When an ordered monolayer of the alkyne C14H26 (R-C≡CH → RCC* + ½ H2, R = dodecyl) on bare Ni(111) surface (areal density 5.5 nm⁻², 2-molecule supercell) is calculated with optB88-vdW on rev-vdW-DF2 geometries (remark: this kind of calculation missed its lab check; such changes were mostly too negative; noisy by about 0.05 eV), the change in work function on coating is -1.47 eV.
When an ordered monolayer of the carboxylic acid C12H22O2 (R-COOH → RCOO* + H*, R = undec-10-enyl, H* on a surface anion) on bare AlN(10-10) (3.24 molecules per nm², 1 per cell) is calculated with rev-vdW-DF2 (remark: this kind of calculation missed its lab check; such changes were mostly too negative), the change in work function on coating (the step in the vacuum level, with no band bending) is -1.27 eV.
When MgZnO2 (Pmc21) with Hf on 12.5% of the Zn sites (2.6×10²¹ cm⁻³) (ordered alloy, periodic array of neutral dopants, at the undoped r2SCAN lattice, no spin-orbit coupling) is calculated with TASK on r²SCAN geometries (remark: not checked against measurements), the calculated band gap of the undoped host is 3.776 eV.
When a substitutional Ba impurity at the Al site (Ba_Al) in scandium aluminum nitride (ScAl₇N₈) (Cm, No. 8) (alloy with ordered site occupancy, 2a crystallographic site with 4 adjacent nitrogen atoms, 1.91 Å away on average, μ_i set to the energy per atom of each pure element) is calculated with DFT-HSE06 (remark: a lower state may be missing; not checked against measurements), the formation energy with Fermi level at valence band top (charge -1) is 8.23 eV.
We ran PBEsol ΔSCF on r²SCAN+rVV10 geometries on a surface O atom (bonded to H and Si, and to Hf of the adsorbate; level with the adsorbate-free surface's top heavy atom; one of 2 alike) beside intact adsorbed HfCl4 on OH–Si(111) with 100% coverage of the atop sites (adsorbed at an areal density of 0.87/nm²) (remark: its lab check passed, but had no case like this; an idealized termination) and found that its core-level O 1s binding energy (from the vacuum level of the adsorbate-free surface, calibrated to one measured line) is 537.05 eV.
When the [Ce(HSO₄)(H₂O)₈]3+ cation in aqueous media (tricapped trigonal prismatic, singlet, ligand bound by 1 sulfuryl O, protonated at sulfuryl O; ligand, in any protonation state: sulfate) is calculated with B3LYP-D4/C-PCM with no outer waters, the bond length from Ce to the ligand's sulfuryl O is 2.312 Å, the shortest bond length from Ce to water is 2.420 Å and the longest bond length from Ce to water is 2.573 Å.
When 2H-MoTe2 (P63/mmc) with Tc on 4.17% of the Mo sites (5.4×10²⁰ cm⁻³) (bulk layered crystal, periodic array of neutral dopants, at the undoped r2SCAN+rVV10 lattice, site symmetry mm2, no spin-orbit coupling) is calculated with r²SCAN on r²SCAN+rVV10 geometries (remark: not checked against measurements; another form is close in energy, and other methods may prefer it), the shift on doping of the lowest level into which the conduction band edge splits (majority spin) is -0.046 eV, the spectral weight of the lowest level into which the conduction band edge splits (majority spin) is 77 %, the shift on doping of the second-lowest level into which the conduction band edge splits (majority spin) is 0.160 eV and the spectral weight of the second-lowest level into which the conduction band edge splits (majority spin) is 8 %.
We ran harmonic transition-state theory on rev-vdW-DF2 on CH₃CH₂OH* dissociation to CH₃CHOH* + H* on CO/Ir(111) with 7.8 CO species/nm² (1.03 nm² surface supercell) (remark: this method missed its lab check on clean surfaces' barriers; the layer rearranges into a higher form than its reference, and a lower one may exist) and found that its log10 of the forward rate constant in s⁻¹ (200 °C) is 2.5, its log10 of the forward rate constant in s⁻¹ (300 °C) is 4.3, its log10 of the forward rate constant in s⁻¹ (400 °C) is 5.5, its log10 of the backward rate constant in s⁻¹ (300 °C, per site at unit coverages) is 6.0 and its log10 of the reaction probability per collision from the gas (300 °C, if the layer doesn't block it) is -8.6.
We ran r²SCAN-D4/SMD//B3LYP-D4 on the aqueous reaction in which the HO₂⁻ anion oxidizes the germanium–silicon bond of the SiGe model cluster Ge(OH)₃-SiH₃ (3 extra explicit H2O, [etchant] = 1 M, multistep oxidation pathway) (remark: this method missed its lab check; the change with temperature is unreliable; another saddle is lower in this method; ωB97M-V's barriers for Ge and SiGe are far above those from measured etch rates) and found that its log10 of the Eyring rate per bond in s⁻¹ (80 °C, 1 mol/L of etchant) is 5.8.
When the reaction Al(C2H5)* → Al* + C2H5* on Al-terminated D023-ZrAl3(110) is calculated with r²SCAN+rVV10//rev-vdW-DF2 (remark: the same calculation in rev-vdW-DF2 missed its lab check), the activation barrier from the adsorbed reactant is 0.85 eV.
When the reaction GaBr3* → Ga vacancy + GaBr3(g) at a top Ga atom (originally bonded to 6 F) on sixfold-coordinated site on GaF₃(01-12) (surface unit cell of 2.01 nm²) is calculated with RPBE//r²SCAN+rVV10 (remark: not checked against measurements; a state may be metastable), the desorption energy of the etch product is -0.25 eV.
When the reaction of [WO₂(C₂HO₄)(C₂O₄)(OH)]²⁻ with C₂H₂O₄ in water to give [WO(C₂O₄)₃]²⁻ plus 2 H₂O (ligand, in any protonation state: oxalate) is calculated with PBE0-D3(BJ)/SMD//B3LYP-D4 with no outer waters (remark: not checked against measurements, and ωB97M-V/SMD's mean absolute error on binding constants is 9.3 log units), the log10 of the equilibrium constant at 25 °C is 0.9.
We ran DFT-PBEsol on polar Pca2₁ Hf₀.₅Zr₀.₅O₂ with cation-site fractions of 6.25% Y and 3.12% W (zero stress, single Zr₁₅Hf₁₄Y₂WO₆₄ SQS, homogeneous polarization switching via Pbcm, O ions crossing the cation planes) (remark: not checked against measurements) and found that its switching barrier is 149.8 meV per formula unit, its energy of the reversed state relative to the start, with the dopants left in place is 1.6 meV per formula unit and its spontaneous polarization (half the charge switched along c) is 67.3 μC/cm².
We ran transition-state theory on RPBE//r²SCAN+rVV10 on the reaction O-SnBr3* + NH3 → O-SnBr2(NH2)* + HBr (co-reactant's ligand exchange; following O-H* + SnBr4 → O-SnBr3* + HBr; the grafted Sn is bonded to one O of the surface) on α-cristobalite SiO2(101) with 4.9 single silanols per nm² (1.63 nm² cell) (remark: r2SCAN+rVV10 missed its lab check on barriers) and found that its log10 of the rate of crossing the barrier in s⁻¹ (from the gas at 1 Torr, per free site, 200 °C) is -5.7, its log10 of the rate of crossing the barrier in s⁻¹ (from the gas at 1 Torr, per free site, 300 °C) is -4.6, its log10 of the rate of crossing the barrier in s⁻¹ (from the gas at 1 Torr, per free site, 400 °C) is -3.7, its log10 of the rate constant of crossing the barrier in s⁻¹ (from the adsorbed state, 100 °C) is -2.9, its log10 of the rate constant of crossing the barrier in s⁻¹ (from the adsorbed state, 200 °C) is 0.3 and its log10 of the rate constant of crossing the barrier in s⁻¹ (from the adsorbed state, 300 °C) is 2.4.
When an O atom (of a hydroxyl; neighbours Zn at 1.96 Å (which has 4 O), Zn at 2.06 Å (4 O), In at 2.24 Å (5 O); H at 0.979 Å; 0.98 Å from the defect) at interstitial H (charge -1; as a hydroxyl; nearest metals Zn at 2.2 Å, In at 2.3 Å, In at 2.4 Å, In at 2.6 Å and Zn at 2.7 Å) in amorphous In-Zn-O with In:Zn = 2:1 is calculated with HSE06 on r²SCAN geometries (remark: such values missed their lab check; a learned potential made the glass; it may ionize in a larger cell; metals trap two of the electrons, and in HSE06 such forms are almost never as stable as charge +1; includes a lasting rearrangement of the glass; the sign means little, as η is near 1), the quadrupole coupling C_Q of ¹⁷O is 5.89 MHz and the field-gradient asymmetry η is 0.80.
We ran RPBE//rev-vdW-DF2 on HCOOH* dissociation to HCOO* + H* on Cl/Rh(211) with 5.6 Cl atoms/nm² (1.07 nm² surface supercell) (remark: any barrier to entering the layer is left out) and found that its energy of the transition state relative to the gas-phase reactant is 1.02 eV.
When polar orthorhombic (Pca21) Hf0.5Zr0.5O2 with Sc on 12.5% of the cation sites and Mo on 6.25% of the cation sites (stress-free, one quasi-random Hf13Zr13Sc4Mo2O64 cell) is calculated with r²SCAN+rVV10, the effective coordination number of Mo is 5.2, the mean bond length of Mo is 1.910 Å, the effective coordination number of O is 3.2 and the mean bond length of O is 2.109 Å.
When an O atom (neighbours Ga at 1.89 Å (which has 4 O), Ga at 1.94 Å (5 O), Zn at 1.99 Å (3 O), Zn at 2.18 Å (4 O); 2.5 Å from the defect) at an O vacancy (charge 0; the missing O was bonded to 1 Ga and 3 Zn; nearest metals Zn at 1.5 Å, Ga at 1.7 Å, Zn at 1.8 Å, Zn at 2.5 Å and Ga at 3.3 Å) in amorphous Ga-Zn-O with Ga:Zn = 1:1 (spectrum broadened by 1 eV, photon energies calibrated using the experimental ZnO peak) is calculated with r²SCAN with a full core hole (remark: not checked against measurements; a learned potential made the glass), the peak cross-section of the O K-edge absorption (1st of 3 peaks) is 1.20 Mb, the peak cross-section of the O K-edge absorption (2nd of 3 peaks) is 0.92 Mb and the peak cross-section of the O K-edge absorption (3rd of 3 peaks) is 0.52 Mb.
When bond cleavage in SiH₃CH₃* giving SiH₂CH₃* + H* on Si-terminated C54-TiSi₂(111) after preadsorption of 8.8 Br atoms nm⁻² (1.36 nm² surface supercell) is calculated with harmonic transition-state theory on optB88-vdW//rev-vdW-DF2 (remark: the same calculation in rev-vdW-DF2 missed its lab check on clean surfaces' barriers; the surface itself rearranges; an adsorbed state may be short-lived; the layer has a lower arrangement that the search missed; the search may have missed a lower arrangement of the layer; may include a further rebuilding of the surface; the layer is metastable), the log10 of the forward rate constant in s⁻¹ (200 °C) is 0.0, the log10 of the forward rate constant in s⁻¹ (300 °C) is 1.8 and the log10 of the forward rate constant in s⁻¹ (400 °C) is 3.2.
When silicon substituted for carbon near the interface of SiO₂ with the (1-100) face of 4H-SiC (site coordinated to 4 Si in the 4H-SiC layer, at a distance of 0.7 Å from interface 1) is calculated with DFT-HSE06 (remark: one site in one model; this method missed its lab check), the isotropic Si-29 hyperfine coupling of the atom with the most spin (charge state +1) is -145.6 MHz.
When the reaction ScCp3(g) + 3/2 [AlI3]2(g) + 6 H2(g) → Al3Sc(s) + 3 CpH(g) + 9 HI(g) is calculated with RPBE//rev-vdW-DF2 (remark: this method missed its lab check, putting depositions too far uphill), the electronic reaction energy is 9.65 eV, the reaction free energy with each gas at 1 bar (200 °C) is 6.66 eV, the reaction free energy with each gas at 1 bar (300 °C) is 6.07 eV and the reaction free energy with each gas at 1 bar (400 °C) is 5.51 eV.
We ran HISS on the F-vacancy pair (F_O–V_O) in alpha-aluminium oxide (total spin moment of 0 μB in the -1 charge state and 1 μB in the -2 charge state) (remark: the same atoms are lower as another defect; such values missed their lab check) and found that its emission width at 0 K (hole capture at charge -2) is 0.74 eV.
We ran DFT (LDA) on a 6-layer stack of WSe2 in AbA CaC AbA BcB AbA BcB stacking (sites lettered from the bottom, anions in capitals) (remark: not checked against measurements) and found that its lattice constant (fixed at the lone layer's) is 3.252 Å, its electrostatic potential step (vacuum above minus below) is -65.5 mV and its out-of-plane 2D polarization (positive upward) is -0.580 pC/m.
We ran ωB97M-V/SMD//B3LYP-D4 on the aqueous cleavage of the Si-O bond of SiF3-OSiH3 (a cluster model of SiO2) by NH2OH (by its O) (3 further explicit waters, etchant at 1 mol/L, associative path) (remark: this method missed its lab check; the change with temperature is unreliable) and found that its Gibbs energy barrier at 80 °C (largest rise from the reactants or any minimum reached first) is 39.9 kJ/mol and its log10 of the Eyring rate per bond in s⁻¹ (80 °C, 1 mol/L of etchant) is 7.0.